Computed values

MnP-type zirconium monotelluride, at 2 GPa by r²SCAN -> density of states within about 0.2 eV of the Fermi level 0.381 states/eV per atom